Computed values

Q: What does r2SCAN+rVV10 give for initially bare monoclinic HfO2(-111), after replacing 0.8 O per nm² by 2 F each (1.31 nm² cell)?
A: The q_F from Bader charge analysis, averaged over added F with 1 Hf in the first coordination shell is -0.78 e and the mean length of the F-Hf bonds formed by added F with Hf coordination number 1 is 2.032 angstrom.